Crystal & Space group & Method & Remark & Maximum zone-center phonon frequency (no LO-TO splitting) [cm⁻¹] \\
\hline
Fe$_{3}$Ir$_{8}$ & C2/m & DFT (PBEsol) & without LO-TO splitting & 227 \\
IrMn$_{7}$ & Fm$\bar{3}$m & MACE-MPA-0 (machine-learned potential) & without LO-TO splitting & 133 \\